Relaxed structures from a DFT study of Co at the coincidence interface of Rh(111) with Ti(0001)

They can include metastable forms and reference structures, such as a clean host or a free molecule. Learned potentials proposed many of the starting structures, and made any amorphous part.

A periodic cell (CoRh95Ti52, net moment 2.6 μB), relaxed in r2SCAN with the first 29 atoms held:
148
Lattice="10.749 0 0 -5.3745 9.3089 0 -5.3745 3.103 22.1486" pbc="T T T"
Ti -4.969 7.659 18.939
Ti -3.785 2.795 19.011
Ti -0.864 3.446 18.991
Ti 2.001 4.011 18.991
Ti 4.849 4.749 19.002
Ti -2.893 5.594 19.023
Ti 0.08 6.21 18.991
Ti 2.954 6.893 19.023
Ti -1.983 8.308 19.002
Ti 0.976 9.065 19.011
Ti -7.024 9.92 19.002
Ti -4.219 10.489 19.023
Ti -1.349 11.116 19.011
Rh 0.406 4.556 21.026
Rh -6.277 6.887 21.047
Rh -3.647 6.912 21.047
Rh -4.983 9.177 21.047
Rh -2.258 4.454 21.055
Rh -4.87 4.568 21.092
Rh 3.139 4.638 21.051
Rh -1.033 6.882 21.051
Rh 1.65 6.914 21.055
Rh -7.695 9.118 21.092
Rh -2.342 9.29 21.092
Rh -6.264 11.456 21.051
Rh -3.549 11.609 21.055
Rh 0.303 9.237 21.178
Rh -8.971 11.435 21.178
Rh -0.864 11.614 21.178
Rh 1.776 0.65 1.223
Rh 4.454 0.665 1.193
Rh 7.122 0.702 1.193
Rh 9.813 0.716 1.227
Rh 0.416 3.007 1.195
Rh 3.092 2.98 1.19
Rh 5.757 2.996 1.193
Rh 8.442 3.017 1.192
Rh -0.949 5.321 1.192
Rh 1.742 5.346 1.192
Rh 4.398 5.318 1.223
Rh 7.084 5.321 1.22
Rh -2.254 7.634 1.223
Rh 0.424 7.673 1.194
Rh 3.099 7.697 1.22
Rh 5.778 7.659 1.259
Rh -0.94 2.245 3.393
Rh 1.749 2.225 3.395
Rh 4.43 2.219 3.389
Rh 7.115 2.236 3.389
Rh 3.075 4.55 3.393
Rh 5.761 4.549 3.396
Rh -2.286 4.557 3.396
Rh 0.403 4.553 3.387
Rh -3.623 6.875 3.406
Rh -0.925 6.876 3.394
Rh 1.745 6.887 3.396
Rh 4.422 6.885 3.406
Rh -4.966 9.217 3.406
Rh -2.273 9.202 3.391
Rh 0.411 9.209 3.389
Rh 3.093 9.23 3.389
Rh 0.417 1.461 5.58
Rh 3.103 1.457 5.58
Rh 5.775 1.451 5.58
Rh 8.466 1.451 5.576
Rh -0.934 3.777 5.583
Rh 1.745 3.793 5.583
Rh 4.428 3.783 5.58
Rh 7.121 3.765 5.582
Rh -2.283 6.093 5.58
Rh 0.392 6.122 5.601
Rh 3.071 6.12 5.58
Rh 5.77 6.103 5.57
Rh -3.615 8.434 5.569
Rh -0.932 8.426 5.594
Rh 1.721 8.438 5.593
Rh 4.423 8.446 5.569
Rh -3.633 5.295 7.75
Rh -4.976 7.659 7.715
Rh 3.043 7.681 7.748
Rh -6.287 9.996 7.748
Rh -3.589 9.996 7.747
Rh -2.264 2.994 7.779
Rh 0.421 3.021 7.776
Rh 3.085 3.03 7.781
Rh 5.761 3.004 7.778
Rh -0.939 5.323 7.776
Rh 1.719 5.362 7.776
Rh 4.401 5.361 7.753
Rh -2.285 7.62 7.751
Co 0.376 7.653 7.762
Rh -0.929 9.96 7.778
Rh 1.747 9.991 7.773
Rh -3.711 6.808 9.946
Rh 4.391 6.987 9.95
Rh -4.879 9.186 9.931
Rh 5.676 4.545 10.022
Rh 1.67 6.966 10.044
Rh -2.228 9.129 10.029
Rh 3.114 9.298 10.021
Rh -0.85 2.199 10.057
Rh 1.836 2.226 10.059
Rh 4.451 2.202 10.066
Rh 7.081 2.227 10.068
Rh -2.336 4.477 10.066
Rh 0.398 4.56 10.086
Rh 3.062 4.656 10.062
Rh -1.019 6.814 10.051
Rh 0.411 9.239 10.051
Ti -2.135 2.212 12.095
Ti 0.739 2.903 12.121
Ti 3.716 3.519 12.092
Ti -4.035 4.355 12.115
Ti -1.184 5.096 12.122
Ti 1.69 5.67 12.113
Ti 4.614 6.316 12.11
Ti -3.206 7.301 12.107
Ti -0.332 7.924 12.084
Ti 2.471 8.499 12.118
Ti -5.53 9.352 12.105
Ti -2.568 10.113 12.119
Ti 0.413 10.75 12.166
Ti -4.958 7.66 14.35
Ti -3.732 2.667 14.424
Ti -0.856 3.369 14.38
Ti 2.074 4.049 14.377
Ti 4.949 4.742 14.407
Ti -2.903 5.537 14.376
Ti 0.027 6.246 14.374
Ti 2.925 6.932 14.375
Ti -2.012 8.385 14.405
Ti 0.851 9.085 14.424
Ti -7.065 9.842 14.407
Ti -4.156 10.5 14.375
Ti -1.255 11.218 14.425
Ti 0.798 2.862 16.735
Ti 3.723 3.57 16.739
Ti -4.126 4.367 16.712
Ti -1.251 5.063 16.735
Ti 1.677 5.738 16.734
Ti -6.198 6.437 16.689
Ti -3.293 7.2 16.689
Ti -0.396 7.919 16.739
Ti 2.515 8.575 16.709
Ti -5.407 9.335 16.689
Ti -2.538 10.029 16.709
Ti -7.479 11.483 16.74
Ti 0.407 10.76 16.766

A periodic cell (CoRh95Ti52, net moment 2.2 μB), relaxed in r2SCAN with the first 29 atoms held:
148
Lattice="10.749 0 0 -5.3745 9.3089 0 -5.3745 3.103 22.1486" pbc="T T T"
Ti -4.969 7.659 18.939
Ti -3.785 2.795 19.011
Ti -0.864 3.446 18.991
Ti 2.001 4.011 18.991
Ti 4.849 4.749 19.002
Ti -2.893 5.594 19.023
Ti 0.08 6.21 18.991
Ti 2.954 6.893 19.023
Ti -1.983 8.308 19.002
Ti 0.976 9.065 19.011
Ti -7.024 9.92 19.002
Ti -4.219 10.489 19.023
Ti -1.349 11.116 19.011
Rh 0.406 4.556 21.026
Rh -6.277 6.887 21.047
Rh -3.647 6.912 21.047
Rh -4.983 9.177 21.047
Rh -2.258 4.454 21.055
Rh -4.87 4.568 21.092
Rh 3.139 4.638 21.051
Rh -1.033 6.882 21.051
Rh 1.65 6.914 21.055
Rh -7.695 9.118 21.092
Rh -2.342 9.29 21.092
Rh -6.264 11.456 21.051
Rh -3.549 11.609 21.055
Rh 0.303 9.237 21.178
Rh -8.971 11.435 21.178
Rh -0.864 11.614 21.178
Rh 1.772 0.649 1.22
Rh 4.451 0.661 1.194
Rh 7.121 0.698 1.195
Rh 9.812 0.714 1.223
Rh 0.414 3.001 1.193
Rh 3.089 2.977 1.19
Rh 5.755 2.992 1.194
Rh 8.441 3.013 1.192
Rh -0.95 5.317 1.193
Rh 1.739 5.342 1.193
Rh 4.395 5.316 1.222
Rh 7.082 5.318 1.223
Rh -2.256 7.63 1.224
Rh 0.422 7.669 1.192
Rh 3.097 7.695 1.221
Rh 5.775 7.658 1.259
Rh -0.944 2.239 3.392
Rh 1.744 2.221 3.395
Rh 4.425 2.215 3.386
Rh 7.113 2.231 3.388
Rh 3.071 4.545 3.39
Rh 5.758 4.544 3.395
Rh -2.292 4.55 3.395
Rh 0.398 4.551 3.394
Rh -3.629 6.869 3.404
Rh -0.932 6.87 3.393
Rh 1.743 6.882 3.394
Rh 4.42 6.881 3.405
Rh -4.97 9.214 3.404
Rh -2.275 9.196 3.395
Rh 0.407 9.205 3.389
Rh 3.088 9.223 3.397
Rh 5.771 1.448 5.578
Rh 8.464 1.448 5.58
Rh 0.415 1.454 5.58
Rh 3.097 1.455 5.58
Rh -0.942 3.766 5.582
Rh 1.746 3.782 5.584
Rh 4.429 3.779 5.569
Rh 7.115 3.758 5.581
Rh -2.294 6.083 5.577
Rh 0.388 6.101 5.585
Rh 3.071 6.111 5.579
Rh 5.764 6.092 5.572
Rh -3.628 8.423 5.566
Rh -0.95 8.426 5.579
Rh 1.728 8.438 5.582
Rh 4.426 8.438 5.573
Rh -4.984 7.648 7.724
Rh -2.308 7.606 7.749
Rh 3.051 7.68 7.75
Rh -2.269 2.982 7.784
Rh 0.422 3.014 7.785
Rh 3.081 3.018 7.779
Rh 5.753 2.997 7.775
Rh -3.643 5.281 7.754
Rh -0.956 5.3 7.776
Rh 1.719 5.342 7.777
Rh 4.392 5.346 7.76
Rh 0.37 7.641 7.783
Rh -6.28 9.991 7.755
Rh -3.593 9.989 7.759
Rh -0.943 9.963 7.776
Rh 1.745 9.993 7.785
Co 1.815 2.203 9.896
Rh 5.642 4.519 10.026
Rh -3.726 6.783 9.961
Rh 4.376 6.967 9.953
Rh -2.249 9.122 10.006
Rh -4.874 9.18 9.952
Rh 3.123 9.315 10.027
Rh -0.796 2.188 10.074
Rh 4.371 2.188 10.086
Rh 7.043 2.223 10.081
Rh -2.329 4.453 10.07
Rh 0.39 4.561 10.074
Rh 3.024 4.6 10.082
Rh -1.034 6.808 10.078
Rh 1.682 6.959 10.065
Rh 0.393 9.243 10.072
Ti -2.122 2.239 12.084
Ti 0.777 2.934 12.077
Ti 3.773 3.55 12.13
Ti -4.014 4.399 12.099
Ti -1.169 5.111 12.129
Ti 1.704 5.689 12.124
Ti 4.637 6.353 12.121
Ti -3.202 7.338 12.107
Ti -0.332 7.947 12.101
Ti 2.479 8.512 12.112
Ti -5.512 9.398 12.129
Ti -2.552 10.148 12.08
Ti 0.437 10.771 12.187
Ti -3.717 2.704 14.424
Ti -0.828 3.37 14.366
Ti 2.075 4.064 14.378
Ti 4.972 4.764 14.417
Ti -2.889 5.559 14.373
Ti 0.037 6.267 14.382
Ti 2.94 6.952 14.379
Ti -4.946 7.675 14.362
Ti -2.014 8.415 14.404
Ti 0.87 9.096 14.433
Ti -7.074 9.861 14.409
Ti -4.135 10.533 14.36
Ti -1.248 11.218 14.429
Ti 0.802 2.87 16.734
Ti 3.725 3.575 16.739
Ti -4.12 4.378 16.712
Ti -1.246 5.066 16.734
Ti 1.683 5.747 16.735
Ti -6.196 6.445 16.693
Ti -3.285 7.207 16.691
Ti -0.396 7.929 16.74
Ti 2.521 8.579 16.712
Ti -5.402 9.35 16.686
Ti -2.539 10.036 16.709
Ti -7.475 11.492 16.738
Ti 0.414 10.771 16.766

A periodic cell (CoRh96Ti52, net moment 1.9 μB), relaxed in r2SCAN with the first 29 atoms held:
149
Lattice="10.749 0 0 -5.3745 9.3089 0 -5.3745 3.103 22.1486" pbc="T T T"
Ti -4.969 7.659 18.939
Ti -3.785 2.795 19.011
Ti -0.864 3.446 18.991
Ti 2.001 4.011 18.991
Ti 4.849 4.749 19.002
Ti -2.893 5.594 19.023
Ti 0.08 6.21 18.991
Ti 2.954 6.893 19.023
Ti -1.983 8.308 19.002
Ti 0.976 9.065 19.011
Ti -7.024 9.92 19.002
Ti -4.219 10.489 19.023
Ti -1.349 11.116 19.011
Rh 0.406 4.556 21.026
Rh -6.277 6.887 21.047
Rh -3.647 6.912 21.047
Rh -4.983 9.177 21.047
Rh -2.258 4.454 21.055
Rh -4.87 4.568 21.092
Rh 3.139 4.638 21.051
Rh -1.033 6.882 21.051
Rh 1.65 6.914 21.055
Rh -7.695 9.118 21.092
Rh -2.342 9.29 21.092
Rh -6.264 11.456 21.051
Rh -3.549 11.609 21.055
Rh 0.303 9.237 21.178
Rh -8.971 11.435 21.178
Rh -0.864 11.614 21.178
Rh 1.759 0.658 1.216
Rh 4.436 0.671 1.189
Rh 7.105 0.709 1.19
Rh 9.796 0.723 1.218
Rh 0.399 3.011 1.19
Rh 3.074 2.988 1.184
Rh 5.738 3.003 1.187
Rh 8.426 3.024 1.186
Rh -0.962 5.327 1.189
Rh 4.38 5.327 1.216
Rh 7.069 5.327 1.214
Rh 1.724 5.353 1.189
Rh -2.269 7.64 1.219
Rh 0.408 7.68 1.188
Rh 3.082 7.705 1.215
Rh 5.761 7.666 1.254
Rh 1.722 2.238 3.384
Rh 4.403 2.235 3.377
Rh -0.97 2.258 3.381
Rh 7.085 2.251 3.378
Rh -2.316 4.569 3.388
Rh 0.376 4.569 3.388
Rh 3.049 4.561 3.384
Rh 5.735 4.56 3.385
Rh -3.65 6.883 3.394
Rh -0.954 6.885 3.386
Rh 1.72 6.898 3.388
Rh 4.396 6.895 3.393
Rh -4.994 9.228 3.392
Rh -2.298 9.21 3.387
Rh 0.383 9.222 3.383
Rh 3.062 9.239 3.385
Rh 4.386 8.46 5.55
Rh 0.376 1.476 5.553
Rh 3.069 1.475 5.559
Rh 5.734 1.468 5.568
Rh 8.417 1.475 5.558
Rh -0.972 3.789 5.577
Rh 1.718 3.802 5.574
Rh 4.396 3.799 5.569
Rh 7.082 3.785 5.574
Rh -2.323 6.105 5.572
Rh 0.36 6.123 5.579
Rh 3.042 6.136 5.569
Rh 5.734 6.112 5.552
Rh -3.66 8.444 5.55
Rh -0.981 8.444 5.572
Rh 1.693 8.461 5.573
Rh 4.364 5.384 7.744
Rh -2.344 7.635 7.739
Rh -5.027 7.676 7.697
Rh 3.001 7.705 7.745
Rh -6.349 10.024 7.715
Rh -3.649 10.005 7.718
Rh -2.312 3.022 7.771
Rh 0.382 3.035 7.755
Rh 3.05 3.04 7.769
Rh 5.72 3.026 7.765
Rh -3.686 5.332 7.757
Rh -0.985 5.336 7.769
Rh 1.693 5.367 7.766
Rh 0.333 7.669 7.786
Rh -0.997 9.977 7.773
Rh 1.689 10.02 7.775
Co -5.003 9.229 9.651
Rh -0.866 2.21 10.026
Rh 1.774 2.186 10.03
Rh 4.408 2.209 10.022
Rh -2.391 4.518 10.046
Rh 0.396 4.562 10.037
Rh 5.632 4.572 10.028
Rh 3.035 4.679 10.04
Rh -3.819 6.884 10.009
Rh 4.337 7.083 9.961
Rh -2.403 9.135 10.002
Rh 3.066 9.356 10.008
Rh 7.031 2.264 10.06
Rh -1.077 6.855 10.06
Rh 1.637 6.98 10.086
Rh 0.325 9.255 10.118
Ti -5.391 9.361 11.849
Ti 3.772 3.444 12.012
Ti -1.02 5.021 11.985
Ti -2.102 2.238 12.073
Ti 0.821 2.813 12.109
Ti -3.992 4.386 12.1
Ti 1.799 5.587 12.132
Ti 4.639 6.262 12.066
Ti -3.062 7.255 12.119
Ti -0.235 7.846 12.144
Ti 2.578 8.429 12.104
Ti -2.355 10.069 12.102
Ti 0.545 10.746 12.206
Rh -5.698 8.107 14.241
Ti -2.331 5.42 14.336
Ti -7.167 9.973 14.349
Ti -4.115 10.291 14.309
Ti -3.716 2.795 14.44
Ti -0.724 3.297 14.358
Ti 2.096 3.877 14.362
Ti 4.689 4.5 14.364
Ti 0.168 6.135 14.363
Ti -4.381 6.166 14.383
Ti 2.887 6.884 14.396
Ti -2.014 8.334 14.425
Ti 0.866 9.082 14.433
Ti -1.265 11.128 14.424
Ti 0.823 2.815 16.741
Ti -4.118 4.451 16.731
Ti 1.719 5.704 16.748
Ti -6.161 6.396 16.711
Ti -3.287 7.229 16.723
Ti -0.358 7.894 16.717
Ti 2.551 8.571 16.685
Ti -5.37 9.321 16.697
Ti -2.492 10.046 16.73
Ti -7.454 11.514 16.739
Ti 3.761 3.541 16.789
Ti -1.196 5.05 16.797
Ti 0.443 10.767 16.75

A periodic cell (Rh96Ti52), relaxed in r2SCAN with the first 29 atoms held:
148
Lattice="10.749 0 0 -5.3745 9.3089 0 -5.3745 3.103 22.1486" pbc="T T T"
Ti -4.969 7.659 18.939
Ti -3.785 2.795 19.011
Ti -0.864 3.446 18.991
Ti 2.001 4.011 18.991
Ti 4.849 4.749 19.002
Ti -2.893 5.594 19.023
Ti 0.08 6.21 18.991
Ti 2.954 6.893 19.023
Ti -1.983 8.308 19.002
Ti 0.976 9.065 19.011
Ti -7.024 9.92 19.002
Ti -4.219 10.489 19.023
Ti -1.349 11.116 19.011
Rh 0.406 4.556 21.026
Rh -6.277 6.887 21.047
Rh -3.647 6.912 21.047
Rh -4.983 9.177 21.047
Rh -2.258 4.454 21.055
Rh -4.87 4.568 21.092
Rh 3.139 4.638 21.051
Rh -1.033 6.882 21.051
Rh 1.65 6.914 21.055
Rh -7.695 9.118 21.092
Rh -2.342 9.29 21.092
Rh -6.264 11.456 21.051
Rh -3.549 11.609 21.055
Rh 0.303 9.237 21.178
Rh -8.971 11.435 21.178
Rh -0.864 11.614 21.178
Rh 1.757 0.657 1.219
Rh 4.434 0.669 1.193
Rh 7.105 0.707 1.194
Rh 9.797 0.722 1.223
Rh 0.399 3.01 1.191
Rh 3.072 2.986 1.186
Rh 5.737 3.002 1.203
Rh 8.425 3.022 1.192
Rh -0.964 5.326 1.19
Rh 4.38 5.328 1.22
Rh 7.068 5.328 1.219
Rh 1.725 5.352 1.189
Rh -2.271 7.639 1.223
Rh 0.407 7.679 1.189
Rh 3.081 7.705 1.216
Rh 5.761 7.666 1.258
Rh 1.718 2.234 3.388
Rh 4.397 2.23 3.382
Rh 7.087 2.248 3.388
Rh -0.967 2.255 3.387
Rh -2.316 4.569 3.392
Rh 0.375 4.567 3.39
Rh 3.048 4.56 3.385
Rh 5.733 4.563 3.394
Rh -3.652 6.886 3.404
Rh -0.957 6.884 3.392
Rh 1.718 6.896 3.389
Rh 4.396 6.897 3.4
Rh -4.994 9.227 3.407
Rh -2.303 9.207 3.394
Rh 0.379 9.219 3.386
Rh 3.064 9.236 3.391
Rh 0.378 1.468 5.582
Rh 3.063 1.471 5.569
Rh 5.731 1.468 5.572
Rh 8.419 1.472 5.56
Rh -0.972 3.785 5.579
Rh 1.718 3.797 5.575
Rh 4.396 3.796 5.571
Rh 7.081 3.782 5.576
Rh -2.328 6.104 5.58
Rh 0.358 6.12 5.58
Rh 3.043 6.131 5.569
Rh 5.735 6.113 5.563
Rh -3.668 8.447 5.584
Rh -0.989 8.444 5.579
Rh 1.691 8.462 5.569
Rh 4.393 8.461 5.573
Rh 3.003 7.706 7.722
Rh -2.315 3.021 7.765
Rh 0.388 3.035 7.753
Rh 3.051 3.039 7.761
Rh 5.715 3.023 7.773
Rh -3.684 5.318 7.756
Rh -0.985 5.332 7.781
Rh 1.689 5.362 7.774
Rh 4.362 5.376 7.75
Rh -2.352 7.633 7.753
Rh -5.036 7.7 7.777
Rh 0.328 7.665 7.779
Rh -6.326 10.015 7.776
Rh -3.677 9.981 7.809
Rh -1.002 9.981 7.779
Rh 1.681 10.017 7.761
Rh 4.29 7.005 9.909
Rh 1.786 2.225 10.003
Rh -0.898 2.252 9.963
Rh 5.634 4.562 10.026
Rh -3.794 6.837 9.978
Rh -2.356 9.132 10.002
Rh 3.041 9.356 9.953
Rh 4.4 2.217 10.061
Rh 7.04 2.271 10.075
Rh -2.373 4.513 10.086
Rh 0.374 4.577 10.092
Rh 3.027 4.646 10.082
Rh -1.078 6.835 10.067
Rh 1.632 6.974 10.057
Ti -4.997 9.242 10.103
Rh 0.337 9.263 10.091
Ti 2.662 8.442 12.037
Ti -2.015 2.102 12.065
Ti 0.794 2.82 12.062
Ti 3.803 3.526 12.093
Ti -3.965 4.337 12.102
Ti -1.109 5.04 12.132
Ti 1.775 5.642 12.131
Ti 4.771 6.392 12.06
Ti -3.068 7.283 12.107
Ti -0.218 7.876 12.086
Ti -2.424 10.082 12.115
Ti 0.531 10.734 12.169
Rh -5.42 9.257 12.715
Ti -3.651 2.682 14.411
Ti -0.781 3.324 14.377
Ti 2.116 3.995 14.37
Ti 4.998 4.747 14.383
Ti -2.825 5.517 14.378
Ti 0.09 6.218 14.382
Ti 3.014 6.925 14.358
Ti -1.905 8.363 14.406
Ti 0.947 9.038 14.391
Ti -4.053 10.471 14.43
Ti -1.165 11.2 14.424
Ti -4.867 7.588 14.452
Ti -7.078 9.836 14.502
Ti 0.819 2.851 16.734
Ti 3.754 3.552 16.73
Ti -4.113 4.375 16.701
Ti -1.22 5.043 16.732
Ti 1.713 5.724 16.728
Ti -6.189 6.408 16.7
Ti -3.231 7.188 16.698
Ti -0.362 7.916 16.74
Ti 2.526 8.532 16.716
Ti -5.375 9.332 16.694
Ti -2.5 10.016 16.714
Ti 0.458 10.739 16.751
Ti -7.463 11.514 16.75

A periodic cell (CoRh95Ti52, net moment 2.6 μB), relaxed in r2SCAN with the first 29 atoms held:
148
Lattice="10.749 0 0 -5.3745 9.3089 0 -5.3745 3.103 22.1486" pbc="T T T"
Ti -4.969 7.659 18.939
Ti -3.785 2.795 19.011
Ti -0.864 3.446 18.991
Ti 2.001 4.011 18.991
Ti 4.849 4.749 19.002
Ti -2.893 5.594 19.023
Ti 0.08 6.21 18.991
Ti 2.954 6.893 19.023
Ti -1.983 8.308 19.002
Ti 0.976 9.065 19.011
Ti -7.024 9.92 19.002
Ti -4.219 10.489 19.023
Ti -1.349 11.116 19.011
Rh 0.406 4.556 21.026
Rh -6.277 6.887 21.047
Rh -3.647 6.912 21.047
Rh -4.983 9.177 21.047
Rh -2.258 4.454 21.055
Rh -4.87 4.568 21.092
Rh 3.139 4.638 21.051
Rh -1.033 6.882 21.051
Rh 1.65 6.914 21.055
Rh -7.695 9.118 21.092
Rh -2.342 9.29 21.092
Rh -6.264 11.456 21.051
Rh -3.549 11.609 21.055
Rh 0.303 9.237 21.178
Rh -8.971 11.435 21.178
Rh -0.864 11.614 21.178
Rh 1.777 0.652 1.219
Rh 4.455 0.665 1.196
Rh 7.124 0.701 1.194
Rh 9.816 0.716 1.224
Rh 0.42 3.004 1.196
Rh 3.093 2.981 1.19
Rh 5.758 2.995 1.192
Rh 8.444 3.015 1.195
Rh -0.946 5.323 1.196
Rh 1.744 5.346 1.193
Rh 4.399 5.319 1.223
Rh 7.085 5.322 1.22
Rh -2.252 7.636 1.223
Rh 0.426 7.673 1.191
Rh 3.101 7.698 1.22
Rh 5.779 7.661 1.259
Rh -0.939 2.245 3.393
Rh 1.749 2.228 3.389
Rh 4.432 2.219 3.389
Rh 7.12 2.238 3.383
Rh 3.078 4.548 3.392
Rh 5.764 4.548 3.396
Rh -2.286 4.557 3.396
Rh 0.405 4.556 3.395
Rh -3.621 6.876 3.405
Rh -0.926 6.873 3.386
Rh 1.748 6.888 3.396
Rh 4.426 6.886 3.405
Rh -4.962 9.219 3.406
Rh -2.266 9.202 3.397
Rh 0.412 9.212 3.391
Rh 3.092 9.229 3.397
Rh 5.768 1.449 5.594
Rh 0.425 1.462 5.578
Rh 3.115 1.455 5.593
Rh 8.466 1.455 5.579
Rh -0.935 3.773 5.588
Rh 1.752 3.786 5.582
Rh 4.433 3.781 5.578
Rh 7.121 3.761 5.581
Rh -2.28 6.095 5.576
Rh 0.392 6.112 5.584
Rh 3.075 6.117 5.578
Rh 5.775 6.101 5.569
Rh -3.613 8.436 5.571
Rh -0.94 8.448 5.595
Rh 1.732 8.447 5.583
Rh 4.432 8.447 5.57
Rh -3.629 5.293 7.748
Rh -2.287 7.627 7.748
Rh -4.966 7.662 7.713
Rh 3.059 7.686 7.748
Rh -3.57 9.997 7.748
Rh -2.267 2.99 7.779
Rh 0.432 3.013 7.776
Rh 3.1 3.02 7.776
Rh 5.76 2.999 7.775
Rh -0.94 5.313 7.776
Rh 1.729 5.345 7.777
Rh 4.411 5.357 7.751
Rh 0.379 7.66 7.779
Rh -6.274 9.999 7.753
Co -0.931 9.974 7.762
Rh 1.741 9.995 7.779
Rh -3.701 6.806 9.938
Rh 4.408 6.983 9.937
Rh -4.862 9.183 9.946
Rh 4.449 2.188 10.037
Rh 5.676 4.539 10.029
Rh -2.213 9.14 10.007
Rh 3.132 9.3 10.023
Rh -0.84 2.198 10.058
Rh 1.844 2.229 10.059
Rh 7.076 2.219 10.073
Rh -2.332 4.473 10.063
Rh 0.405 4.558 10.085
Rh 3.069 4.658 10.057
Rh -1.014 6.821 10.061
Rh 1.702 6.966 10.066
Rh 0.416 9.239 10.062
Ti -2.141 2.217 12.092
Ti 0.736 2.898 12.123
Ti 3.714 3.51 12.077
Ti -4.036 4.363 12.115
Ti -1.188 5.099 12.122
Ti 1.679 5.661 12.121
Ti 4.595 6.314 12.106
Ti -3.212 7.303 12.101
Ti -0.344 7.93 12.103
Ti 2.452 8.503 12.113
Ti -5.541 9.351 12.107
Ti -2.581 10.105 12.109
Ti 0.408 10.758 12.179
Ti -4.963 7.654 14.348
Ti -3.734 2.673 14.427
Ti -0.861 3.371 14.379
Ti 2.074 4.046 14.374
Ti 4.94 4.737 14.402
Ti -2.905 5.542 14.375
Ti 0.02 6.243 14.38
Ti 2.918 6.941 14.374
Ti -2.021 8.39 14.404
Ti 0.85 9.085 14.428
Ti -7.076 9.844 14.406
Ti -4.161 10.497 14.374
Ti -1.267 11.217 14.422
Ti 0.794 2.863 16.734
Ti 3.723 3.57 16.738
Ti -4.13 4.371 16.709
Ti -1.255 5.062 16.736
Ti 1.676 5.739 16.734
Ti -6.202 6.436 16.688
Ti -3.296 7.203 16.689
Ti -0.4 7.919 16.741
Ti 2.512 8.575 16.711
Ti -5.411 9.335 16.688
Ti -2.541 10.031 16.709
Ti -7.481 11.482 16.74
Ti 0.403 10.763 16.767
